Within DFT (PBEsol), ordered Hg0.2Zn0.8S0.4Te0.6 [R3m] is found to have a volume of 25.5 Å³ per atom.